At the r2SCAN+D3(BJ) level, a sheet of MoSeTe (P6_3mc, No. 186) (2 monolayers) shows a mean nearest-neighbor separation of 2.599 Å, a separation of the outermost nuclei along the surface normal of 10.25 Å and an average spacing between adjacent layers of 6.795 Å.

According to DFT-PBEsol, the (100) surface of EuGa2Al2 (I4/mmm, No. 139) (slab thickness = 8.4 Å) has a mean nearest-neighbor separation of 2.677 Å, a geometric slab thickness excluding atomic radii of 6.601 Å and a shortest interatomic distance of 2.483 Å.

According to DFT-r2SCAN, the (101) surface of LaCoSb2 (P4/nmm, No. 129) (slab thickness = 11.9 Å) has a mean nearest-neighbor separation of 2.761 Å, a geometric slab thickness excluding atomic radii of 11.35 Å and a shortest interatomic distance of 2.467 Å.

At the DFT-r2SCAN level, the (11-20) surface of LaYCu2Si2 (P-3m1, No. 164) (slab thickness = 8.3 Å) shows a mean nearest-neighbor separation of 2.554 Å, a geometric slab thickness excluding atomic radii of 6.207 Å and a shortest interatomic distance of 2.345 Å.

At the DFT-r2SCAN level, the (110) surface of In2Ge (Fm-3m, No. 225) (slab thickness = 7.2 Å) shows a mean nearest-neighbor separation of 2.914 Å, a geometric slab thickness excluding atomic radii of 4.992 Å and a shortest interatomic distance of 2.831 Å.

At the DFT-r2SCAN level, the (100) surface of W2RuPt (I4/mmm) (5.8 Å film) shows a mean nearest-neighbor separation of 2.692 Å, a geometric slab thickness excluding atomic radii of 3.750 Å and a shortest interatomic distance of 2.681 Å.

According to DFT-r2SCAN, the (11-20) surface of Ti2PdN (P6_3/mmc, No. 194) (slab thickness = 7.4 Å) has a mean nearest-neighbor separation of 2.174 Å, a geometric slab thickness excluding atomic radii of 5.881 Å and a shortest interatomic distance of 1.934 Å.

According to DFT-r2SCAN, the (100) surface of TaW (P-1, No. 2) (slab thickness = 10.5 Å) has a mean nearest-neighbor separation of 2.671 Å, a geometric slab thickness excluding atomic radii of 9.053 Å and a shortest interatomic distance of 2.514 Å.

According to DFT-r2SCAN, the (110) surface of YbB6 (Pm-3m, No. 221) (slab thickness = 5.8 Å) has a mean nearest-neighbor separation of 1.826 Å, a geometric slab thickness excluding atomic radii of 4.630 Å and a shortest interatomic distance of 1.624 Å.

At the DFT-HSE06 level, the (001) surface of Na5InO4 (Pmmn, No. 59) (slab thickness = 10.9 Å) shows a mean nearest-neighbor separation of 2.149 Å, a geometric slab thickness excluding atomic radii of 9.419 Å and a shortest interatomic distance of 2.001 Å.

According to DFT-r2SCAN, the (100) surface of AgCu9 (Cmmm, No. 65) (slab thickness = 3.6 Å) has a mean nearest-neighbor separation of 2.460 Å, a geometric slab thickness excluding atomic radii of 2.801 Å and a shortest interatomic distance of 2.421 Å.

At the DFT-r2SCAN level, the (001) surface of B20 PtAl (P2_13, No. 198) (slab thickness = 9.7 Å) shows a mean nearest-neighbor separation of 2.538 Å, a geometric slab thickness excluding atomic radii of 7.997 Å and a shortest interatomic distance of 2.498 Å.

At the DFT-PBEsol level, the (001) surface of GdRuO4 (P2_1/c, No. 14) (slab thickness = 7.2 Å) (remark: not the ground state; doubtful) shows a mean nearest-neighbor separation of 1.945 Å, a geometric slab thickness excluding atomic radii of 6.482 Å and a shortest interatomic distance of 1.814 Å.

According to DFT-HSE06, the (010) surface of Ga2Al3As5 (Cm, No. 8) (slab thickness = 4.0 Å) has a mean nearest-neighbor separation of 2.391 Å, a geometric slab thickness excluding atomic radii of 2.474 Å and a shortest interatomic distance of 2.390 Å.

At the DFT-r2SCAN level, the (010) surface of Cu2Ni3Sn2 (Cm, No. 8) (slab thickness = 9.7 Å) shows a mean nearest-neighbor separation of 2.432 Å, a geometric slab thickness excluding atomic radii of 8.074 Å and a shortest interatomic distance of 2.321 Å.

At the DFT-r2SCAN level, the (100) surface of Hf2Al (I4/mcm, No. 140) (slab thickness = 16.9 Å) shows a mean nearest-neighbor separation of 2.762 Å, a geometric slab thickness excluding atomic radii of 14.98 Å and a shortest interatomic distance of 2.621 Å.

According to DFT-PBEsol, the (100) surface of NdAuSb2 (P4/nmm, No. 129) (slab thickness = 6.6 Å) has a mean nearest-neighbor separation of 2.924 Å, a geometric slab thickness excluding atomic radii of 5.098 Å and a shortest interatomic distance of 2.708 Å.

At the DFT-PBEsol level, the (101) surface of TbTi2Ga4 (I4/mmm, No. 139) (slab thickness = 4.2 Å) shows a mean nearest-neighbor separation of 2.600 Å, a geometric slab thickness excluding atomic radii of 2.363 Å and a shortest interatomic distance of 2.516 Å.

At the DFT-r2SCAN level, the (110) surface of Ag7Cu (P4/mmm, No. 123) (slab thickness = 6.1 Å) shows a mean nearest-neighbor separation of 2.764 Å, a geometric slab thickness excluding atomic radii of 4.082 Å and a shortest interatomic distance of 2.568 Å.

According to HSE06+D3, a sheet of ZrTeSe4 (C2/m, No. 12) (2 monolayers) has a mean nearest-neighbor separation of 2.707 Å, a separation of the outermost nuclei along the surface normal of 9.456 Å and an average spacing between adjacent layers of 6.288 Å.

According to DFT-r2SCAN, the (010) surface of HfNbNiSi2 (C2/m) (3.8 Å film) has a mean nearest-neighbor separation of 2.435 Å, a geometric slab thickness excluding atomic radii of 2.443 Å and a shortest interatomic distance of 2.319 Å.

According to DFT-PBEsol, the (110) surface of Cs2TaBr2I4 (C2/m, No. 12) (slab thickness = 6.4 Å) has a mean nearest-neighbor separation of 2.896 Å, a geometric slab thickness excluding atomic radii of 3.313 Å and a shortest interatomic distance of 2.541 Å.

According to DFT-r2SCAN, the (11-20) surface of Ni2CuAl2 (R3m, No. 160) (slab thickness = 6.7 Å) has a mean nearest-neighbor separation of 2.404 Å, a geometric slab thickness excluding atomic radii of 5.635 Å and a shortest interatomic distance of 2.326 Å.

According to DFT-r2SCAN, the (11-20) surface of NaInSe2 (R-3m, No. 166) (slab thickness = 6.0 Å) has a mean nearest-neighbor separation of 2.692 Å, a geometric slab thickness excluding atomic radii of 4.284 Å and a shortest interatomic distance of 2.532 Å.

According to DFT-r2SCAN, the (100) surface of TaNb2CrN2 (P4/nmm) (7.6 Å film) (remark: doubtful) has a mean nearest-neighbor separation of 2.078 Å, a geometric slab thickness excluding atomic radii of 6.643 Å and a shortest interatomic distance of 1.953 Å.

According to DFT-r2SCAN, the (11-20) surface of InAu2Sb (R-3m, No. 166) (slab thickness = 10.4 Å) has a mean nearest-neighbor separation of 2.802 Å, a geometric slab thickness excluding atomic radii of 8.291 Å and a shortest interatomic distance of 2.756 Å.

According to DFT-r2SCAN, the (100) surface of Hf2Zr3C5 (C2/m, No. 12) (slab thickness = 4.7 Å) has a mean nearest-neighbor separation of 2.157 Å, a geometric slab thickness excluding atomic radii of 3.435 Å and a shortest interatomic distance of 2.131 Å.

At the DFT-r2SCAN level, the (110) surface of W8Mo (I4/mmm, No. 139) (slab thickness = 13.4 Å) shows a mean nearest-neighbor separation of 2.694 Å, a geometric slab thickness excluding atomic radii of 11.04 Å and a shortest interatomic distance of 2.665 Å.

At the DFT-HSE06 level, the (001) surface of PbF3 (Fm-3m, No. 225) (slab thickness = 13.5 Å) shows a mean nearest-neighbor separation of 2.098 Å, a geometric slab thickness excluding atomic radii of 12.88 Å and a shortest interatomic distance of 1.988 Å.

At the DFT-r2SCAN level, the (110) surface of Hf3CuC (Cmcm, No. 63) (slab thickness = 9.5 Å) shows a mean nearest-neighbor separation of 2.290 Å, a geometric slab thickness excluding atomic radii of 8.375 Å and a shortest interatomic distance of 2.085 Å.

At the DFT-HSE06 level, the (100) surface of MgAg2SiS4 (I-42m, No. 121) (slab thickness = 8.2 Å) shows a mean nearest-neighbor separation of 2.233 Å, a geometric slab thickness excluding atomic radii of 8.530 Å and a shortest interatomic distance of 2.092 Å.

According to DFT-PBEsol, the (11-20) surface of FePtPdNi (R3m) (8.0 Å film) has a mean nearest-neighbor separation of 2.514 Å, a geometric slab thickness excluding atomic radii of 6.705 Å and a shortest interatomic distance of 2.400 Å.